crystal; symmetry; theory; elastic Debye temperature [K]
ordered CdS₀.₂₅Se₀.₅Te₀.₂₅; I-42m; AM05; 178.0
Nb₃V₂W₃; Immm; r2SCAN meta-GGA; 341.2